crystal & space group & case & functional & remark & result \\
\hline
the reaction PH2* → PH* + H* on Co/Si-terminated CoSi(100) & - & - & RPBE//rev-vdW-DF2 & - & forward activation barrier from the adsorbed reactant 0.32 eV \\
Si & #227 & ordered substitutional alloy with As occupying 1/16 of the Si sites, neutral Si15As cell of symmetry F-43m, in tension along [111], other stresses relaxed & DFT-r2SCAN & - & strain energy at 1% tensile strain 0.9 meV/atom; strain energy at 2.5% tensile strain 5.7 meV/atom; strain energy at 5% tensile strain 23.0 meV/atom; strain energy at 7.5% tensile strain 51.6 meV/atom; strain energy at 10% tensile strain 90.4 meV/atom; strain energy at 12.5% tensile strain 136.9 meV/atom \\
O vacancy in a-InGaZnO₄ (quench rate 3 K/ps) & - & 168-atom sample no. 2 & HSE06 + transition-state theory with r²SCAN prefactors & a learned potential made the glass; not checked against measurements; corrected for the glass's own relaxation & defect diffusivity at 100 °C in charge state +2, as log10(D in cm²/s) -20.6; defect diffusivity at 200 °C in charge state +2, as log10(D in cm²/s) -16.1; defect diffusivity at 300 °C in charge state +2, as log10(D in cm²/s) -13.2; defect diffusivity at 400 °C in charge state +2, as log10(D in cm²/s) -11.2 \\
gaseous InHBr & - & name: bromohydridoindium & binary-encounter-Bethe (BEB) theory on Hartree-Fock orbitals with an ωB97M-V threshold & not checked against measurements & peak electron-impact total ionization cross section (TICS) 8.79 Å²; electron ionization (EI) cross-section peak energy 62 eV \\
freestanding (101)-oriented Hf₀.₅Zr₀.₅O₂ thin film 5 cation layers thick, cut from the ferroelectric orthorhombic Pca2_1 phase & - & polar axis c, Hf and Zr in alternate planes, bare & r²SCAN+rVV10 & not checked against measurements & energy of the parent bulk crystal relative to the bulk monoclinic (P21/c) phase 38.7 meV per cation \\
4H-SiC & - & oxygen-on-carbon substitution adjacent to an oxygen-on-carbon substitution, 4H polytype, charge -1, spin 1/2, on the hexagonal site of C and the hexagonal site of C, about C1 symmetry, nucleus: C with 4 Si at 1.86 to 1.94 Å, 4.68 Å from the atom with the most spin & DFT-HSE06 & - & ¹³C hyperfine tensor eigenvalue with the smallest absolute value 29.1 MHz; A(¹³C) principal value (second largest in magnitude) 29.4 MHz; principal ¹³C hyperfine coupling constant of largest magnitude 35.7 MHz; core-polarization contribution to the ¹³C isotropic hyperfine coupling constant -1.57 MHz \\
dried amorphous SiO2, with strained, exposed Si and 1.4 free OH per nm² & - & reaction GeH4 → GeH3* + H* (opening one of the surface's Si-O bonds), 1.45 nm² cell & rev-vdW-DF2//r²SCAN+rVV10 & not checked against measurements; one patch of a glass that a learned potential made; the slab has a lower form & reaction energy to the adsorbed products, relative to the separated reactants -0.96 eV \\
β-Si₃N₄ & - & vacant nitrogen site adjacent to silicon on the nitrogen site, charge -3, spin 1/2, on the N site with 3 Si at a mean 1.74 Å and the N site with 3 Si at a mean 1.74 Å, about C1 symmetry, nucleus: Si with 3 N at 1.85 to 1.90 Å and 1 Si at 2.34 Å, with the most spin & r²SCAN on HSE06 geometries & - & integrated spin magnetization in the atom's Voronoi volume 0.220 electrons \\
polar orthorhombic (Pca21) HfO2 with Cd on 3.12% of the cation sites and compensating vacancies on 1.56% of the O sites & - & stress-free, one quasi-random Hf31CdO63 cell, lowest unconstrained path found for polarization reversal in 32 formula units & HSE06 on r²SCAN+rVV10 geometries & - & theoretical electronic band gap (at the transition state) 4.82 eV \\
clean monoclinic HfO₂(1̄11) surface & - & band of the symmetric N-C stretch of CH3 bonded to N (mixed with the rock of CH3 bonded to N; one mode per cell) at the reacting site after the step SiMe3(NMe2) → SiMe3* + NMe2*, 1.3 nm² cell & DFT-PBEsol & not checked against measurements; the product may have lower forms; rough, from few k-points & infrared band strength per cell, summed over the two in-plane axes 25 km/mol \\
the Σ5 (430)/(100)[001] asymmetric tilt grain boundary in fcc Rh & - & - & r²SCAN + Landauer transport & this method missed its lab check; may not be converged & specific resistance 0.495 fΩ m²; 1 − T̄ for electrons incident from the (430) grain (T̄ = mean transmission probability) 53.4 %; 1 − T̄ for electrons incident from the (100) grain (T̄ = mean transmission probability) 54.3 %; G/A (Landauer) 1.088 ×10¹⁵ S/m² \\
neutral Ge–Te bond hydrolysis in GeH₂(OH)–TeGeH₃ (GeTe cluster model) in water & - & 3 further explicit waters, in pure water, direct path with no adduct & B3LYP-D4/C-PCM & this method missed its lab check & ΔG(lower → upper point) at T = 25 °C using the barrier-determining pair from ωB97M-V 77.5 kJ mol⁻¹ \\
V_O defect in the interface region of a-HfO₂ on a-InGaZnO₄ & - & 6.7 Å into the amorphous InGaZnO4 from interface 2, total charge +2, reaction: H in the O vacancy + H on a nearby anion → the vacancy + H2 & HISS & one path at one site in one model; the reactants have a lower arrangement; not checked against measurements & forward reaction barrier 1.32 eV; energy difference between final and initial states, E_f − E_i 1.25 eV \\
3-atom Pt nucleus on a substrate-free MoS₂ monolayer with one S vacancy for every 16 top S sites & - & lowest flat-lying form & r²SCAN+rVV10 & - & smallest Pt-Pt separation within the cluster 2.53 angstrom; shortest bond length to surface S 2.35 angstrom; net Bader charge of the cluster -0.20 e; net spin magnetisation of the cluster by Hirshfeld partitioning 0.0 Bohr magnetons; E_adh (vs. isolated cluster at its as-adsorbed geometry, positive if bound) 6.62 eV \\
bare (110) face of tungsten & - & reaction Hf(OiPr)4 → Hf(OiPr)3* + OiPr* (Hf(OiPr)4 = tetraisopropoxohafnium) at a full inhibitor layer of acetic acid (bound by AcOH → C2H3O2* + ½ H2; 7.4 per nm²), 1.48 nm² cell & r²SCAN+rVV10 & not checked against measurements; from a constrained structure, not a true saddle & apparent barrier (transition state vs. separated reactants) 8.08 eV; transition-state energy relative to the adsorbed state 8.98 eV; transition-state energy difference between the inhibited and uninhibited surfaces (inhibited − uninhibited, each at its best site) 11.56 eV \\
YSn₂ & #63 & r2SCAN structure, axes c < a < b & DFT-PBEsol & - & specific Sharvin conductance, (001) plane 0.557 ×10¹⁵ S/m²; specific Sharvin conductance, (100) plane 0.461 ×10¹⁵ S/m²; specific Sharvin conductance, (010) plane 0.381 ×10¹⁵ S/m²; specific Sharvin conductance, (110) plane 0.456 ×10¹⁵ S/m²; specific Sharvin conductance, (101) plane 0.496 ×10¹⁵ S/m²; specific Sharvin conductance, (011) plane 0.556 ×10¹⁵ S/m² \\
gas-phase reaction Si(OtBu)4 → Si(OH)(OtBu)3 + Me2C=CH2 & - & - & r²SCAN-D4//PBE0-D3(BJ) & not checked against measurements & ΔH(298 K) of reaction 67.4 kJ mol⁻¹ \\
Cu3Al & Pmmn & jump of one host Al atom into a neighboring Al vacancy, 4.19 Å jump with fractional vector -1, 0, 0, with the a axis shorter than b & PBEsol + a wind-force scattering model & the same calculation in r2SCAN missed its lab check & electron-wind coefficient K = Z*_wind ρ for current along the jump (negative for a push along the electron flow) -25 micro-ohm cm \\
parallel bilayer of CdI2-type PbCl2 on InSe in AbbA CaB stacking & - & sites lettered from the bottom, anions in capitals, strained to a common lattice & optB86b-vdW & not checked against measurements & VBM energy with the top-side vacuum level set to zero -5.998 eV; CBM energy referenced to the top-surface vacuum level -4.706 eV \\
isolated neutral Tc–Sn atom pair & - & lowest electronic state found, classical scattering by the repulsive part of the potential, by centre-of-mass energy & scalar-relativistic MP2 & not checked against measurements; less sure, as one determinant describes the pair poorly & momentum-transport cross section for collisions at 100 eV 5.29 Å² \\
reaction Ru(acac)2(CO)2* → Ru(acac)2(CO)* + CO* on Ru(0001) precovered with 1.3 acac per nm² & - & 1.59 nm² cell, acac: acetylacetonate & optB88-vdW//rev-vdW-DF2 & the same calculation in rev-vdW-DF2 missed its lab check on clean surfaces' barriers; any barrier to entering the layer is left out & transition-state energy relative to the gas-phase reactant -2.55 eV \\
splitting of surface-bound SiH₃N(C(CH₃)(NCH₃))(CH₃) into surface-bound SiH₂N(C(CH₃)(NCH₃))(CH₃) and one hydrogen adatom on the (111) face of iridium & - & - & rev-vdW-DF2 & this method missed its lab check; it probably has a faster way to split; no saddle, as the path falls straight to the products; a reactant or product has no intact minimum; further bonds break past the saddle & apparent activation energy along the proposed path, relative to the reactant in the gas phase -3.49 eV \\
gaseous [Pb(OEt)2]2 & - & - & PBE0-D3(BJ) & - & shortest Pb-O distance, centre to ligand 2.100 angstrom; longest lead-oxygen distance from centre to ligand 2.279 angstrom; intrinsic atomic orbital (IAO) charge of the central Pb atom 0.97 e; QTAIM charge on the central Pb 1.30 e; d(M···M), M = central atom 3.652 angstrom \\
wurtzite ZnO with Mg on 16.7% of the cation sites & - & stress-free, one quasi-random Zn40Mg8O48 cell, single domain & DFT-r2SCAN & not checked against measurements & piezoelectric tensor element e33 1.32 C/m²; piezoelectric tensor element e31 -0.63 C/m²; piezoelectric tensor element e15 -0.48 C/m²; clamped-film piezoelectric coefficient e31,f -1.32 C/m² \\